First-principles data

formula	symmetry	method	result	lab value
Ta$_{3}$N$_{3}$SeS$_{2}$	Pmmn, no. 59	B3LYP	theoretical direct gap E$_{g}$^dir 1.77 eV; theoretical fundamental gap including spin–orbit effects 1.78 eV; ρ 4.45 g/cc; formation energy with respect to competing phases 6 meV/atom	-
VBeCsS$_{3}$	Cmcm, no. 63	DFT-HSE06	theoretical direct gap E$_{g}$^dir 2.07 eV; ρ 3.61 g/cc	-
AlPO$_{4}$	I4/m, no. 87	DFT-HSE06	theoretical direct gap E$_{g}$^dir 4.41 eV	-
AlWO5	C2221	HSE06+D3	theoretical direct gap E$_{g}$^dir 1.51 eV; ρ 6.33 g/cc	-
SrBPO$_{5}$	P3$_{1}$, no. 144	DFT-HSE06	theoretical direct gap E$_{g}$^dir 7.52 eV; ρ 3.71 g/cc; formation energy with respect to competing phases -23 meV/atom	SrBPO5 (trigonal, P3121): density = 3.77 g/cm³ (experimental density)
NiBi$_{2}$S$_{4}$	C2/m, no. 12	r2SCAN+rVV10	theoretical direct gap E$_{g}$^dir 1.09 eV	-
Sn$_{2}$GeO$_{4}$	P2$_{1}$, no. 4	r2SCAN+rVV10	theoretical direct gap E$_{g}$^dir 2.06 eV	-
RbPO$_{3}$	Cmcm, no. 63	DFT-r2SCAN	theoretical direct gap E$_{g}$^dir 5.27 eV	-